{"compound": "CuZnV2O7", "space_group": "C2, monoclinic", "system": "(001) surface plane, Cu-terminated, with O beneath, from the bulk band edges", "method": "hybrid DFT (HSE06)", "electron affinity [eV]": 4.74}
{"compound": "C7H9Cl4Hg2NO", "space_group": "P-1, triclinic", "system": "(010) surface plane, terminated by H (out of CNH2), with H, C (out of 3 C), half a layer of C, H, H, CH, half a layer of C, 2 C (out of 3 C), H, CNH (out of CNH2) and O beneath, from the bulk band edges", "method": "r²SCAN+rVV10", "electron affinity [eV]": 2.04}
{"compound": "CaWO4", "space_group": "P2/c, monoclinic", "system": "(001) surface plane, O-terminated, with O beneath, from the bulk band edges", "method": "hybrid DFT (HSE06)", "electron affinity [eV]": 3.58}
{"compound": "InCrF6", "space_group": "R-3, rhombohedral", "system": "(10-14) surface plane, F-terminated, with F and InCrF2 beneath, from the bulk band edges", "method": "r²SCAN+U", "electron affinity [eV]": 5.51}
{"compound": "AuP10", "space_group": "P-1", "system": "(100) surface, ending in 2 P over 2 P and AuP, from the bulk band edges", "method": "hybrid DFT (HSE06)", "electron affinity [eV]": 3.66}
{"compound": "BiCuO2", "space_group": "C2/m", "system": "(010) surface, ending in BiCuO2 over BiCuO2, from the bulk band edges", "method": "DFT (r2SCAN)", "electron affinity [eV]": 3.57}
{"compound": "As2Te3O11", "space_group": "P-1, triclinic", "system": "(01-1) surface plane, Te3O8-terminated, with 3 O beneath, from the bulk band edges", "method": "hybrid DFT (HSE06)", "electron affinity [eV]": 2.73}
{"compound": "Hf3O3N2", "space_group": "Cmcm, orthorhombic", "system": "(100) surface plane, Hf3O3N2-terminated, with Hf3O3N2 beneath, from the bulk band edges", "method": "hybrid DFT (HSE06)", "electron affinity [eV]": 1.41}
{"compound": "Sr4HfO6", "space_group": "R-3c", "system": "(10-11) surface, ending in Sr over O, from the bulk band edges", "method": "hybrid DFT (HSE06)", "electron affinity [eV]": -0.29}
{"compound": "BiRuO4", "space_group": "C2/c, monoclinic", "system": "(301) surface plane, BiRuO4-terminated, with BiRuO4 beneath, from the bulk band edges", "method": "DFT (r2SCAN)", "electron affinity [eV]": 5.73}
{"compound": "MnInAlTe4", "space_group": "I-4, tetragonal", "system": "(100) surface plane, terminated by half a layer of Te, with MnInAl beneath, from the bulk band edges", "method": "hybrid DFT (HSE06)", "electron affinity [eV]": 4.42}
{"compound": "Ca4Ta2O9", "space_group": "P21/c, monoclinic", "system": "(10-2) surface plane, CaO-terminated, with 2 O beneath, from the bulk band edges", "method": "DFT (r2SCAN)", "electron affinity [eV]": 1.13}
{"compound": "AgInGa4Te8", "space_group": "C2, monoclinic", "system": "(001) surface plane, Te-terminated, with Ga, Te and Te beneath, from the bulk band edges", "method": "r²SCAN+rVV10", "electron affinity [eV]": 4.47}
{"compound": "Ag2ZnSiO4", "space_group": "I-4, tetragonal", "system": "(100) surface plane, O-terminated, with O and Ag2ZnSi beneath, from the bulk band edges", "method": "DFT (r2SCAN)", "electron affinity [eV]": 5.78}
{"compound": "Ba2CuSi2O7", "space_group": "P-421m, tetragonal", "system": "(201) surface plane, terminated by O (out of SiO), with half a layer of O, half a layer of O, SiO, Si (out of SiO) and 2 Ba beneath, from the bulk band edges", "method": "DFT (r2SCAN)", "electron affinity [eV]": 4.81}
{"compound": "RbSm3F10", "space_group": "Fm-3m, cubic", "system": "(100) surface plane, Sm-terminated, with half a layer of Rb and 4 F beneath, from the bulk band edges", "method": "DFT (r2SCAN)", "remark": "4f levels left out", "electron affinity [eV]": 0.41}
{"compound": "Ba4Cu2O7", "space_group": "P21/c, monoclinic", "system": "(100) surface plane, Ba2O2-terminated, with Cu2O3 beneath, from the bulk band edges", "method": "hybrid DFT (HSE06)", "electron affinity [eV]": 1.55}
{"compound": "BiGaF6", "space_group": "R-3, rhombohedral", "system": "(01-12) surface plane, F-terminated, with 2 F beneath, from the bulk band edges", "method": "DFT (r2SCAN)", "electron affinity [eV]": 3.22}
{"compound": "Ga2GeSe", "space_group": "I-42d, tetragonal", "system": "(001) surface plane, terminated by half a layer of Ga, with GeSe beneath, from the bulk band edges", "method": "DFT (r2SCAN)", "electron affinity [eV]": 4.02}
{"compound": "Ba3IrO6", "space_group": "C2/m, monoclinic", "system": "(11-1) surface plane, O-terminated, with Ba beneath, from the bulk band edges", "method": "DFT (r2SCAN)", "electron affinity [eV]": 2.77}
{"compound": "Ti2Pt2GaSb", "space_group": "I-42d, tetragonal", "system": "(001) surface plane, terminated by 2 Pt, with Ti2GaSb beneath, from the bulk band edges", "method": "DFT (r2SCAN)", "electron affinity [eV]": 4.10}
{"compound": "Ba2ZnS3", "space_group": "Pnma, orthorhombic", "system": "(101) surface plane, terminated by half a layer of Zn, with 2 S beneath, from the bulk band edges", "method": "hybrid DFT (HSE06)", "electron affinity [eV]": 2.76}
{"compound": "AuIn5Te8", "space_group": "C2, monoclinic", "system": "(001) surface plane, Te-terminated, with AuIn beneath, from the bulk band edges", "method": "r²SCAN+rVV10", "electron affinity [eV]": 4.95}
{"compound": "Ag2GaAlTe4", "space_group": "I-4, tetragonal", "system": "(101) surface plane, Ag-terminated, with Te, Ag, Te and Al beneath, from the bulk band edges", "method": "r²SCAN+rVV10", "electron affinity [eV]": 3.99}
{"compound": "C8H8Br2CoN2S2", "space_group": "C2/c, monoclinic", "system": "(010) surface plane, terminated by 2 Br, with 4 H beneath, from the bulk band edges", "method": "hybrid DFT (HSE06)", "electron affinity [eV]": 3.99}
{"compound": "Ba4Hf3TiO12", "space_group": "Amm2, orthorhombic", "system": "(100) surface plane, HfO2-terminated, with BaO, HfO2, BaO and HfO2 beneath, from the bulk band edges", "method": "DFT (r2SCAN)", "electron affinity [eV]": 2.49}
{"compound": "K2NiF4-type Ca2SiO4", "system": "(110) surface plane, terminated by half a layer of O, with Ca2SiO2 beneath, from the bulk band edges", "method": "hybrid DFT (HSE06)", "electron affinity [eV]": 0.90}
{"compound": "Ce3BeCrS7", "space_group": "P63, hexagonal", "system": "(10-10) surface plane, terminated by half a layer of Cr, with S, S and S beneath, from the bulk band edges", "method": "DFT (r2SCAN)", "electron affinity [eV]": 3.73}
{"compound": "YAlCO", "space_group": "P63mc", "system": "(11-20) surface, ending in YAlCO over YAlCO, from the bulk band edges", "method": "hybrid DFT (HSE06)", "electron affinity [eV]": 1.72}
{"compound": "Cu3N", "space_group": "Pm-3m", "system": "(210) surface, ending in Cu over Cu2N, from the bulk band edges", "method": "hybrid DFT (HSE06)", "electron affinity [eV]": 4.41}
{"compound": "ordered CdTe0.75S0.25", "space_group": "Pmn21, orthorhombic", "system": "(100) surface plane, Cd2TeS-terminated, with Cd beneath, from the bulk band edges", "method": "r²SCAN+rVV10", "electron affinity [eV]": 4.36}
{"compound": "Mg2ZnSeS2", "space_group": "Cmc21, orthorhombic", "system": "(010) surface plane, Mg2ZnSeS2-terminated, with Mg2ZnSeS2 beneath, from the bulk band edges", "method": "DFT (r2SCAN)", "electron affinity [eV]": 3.14}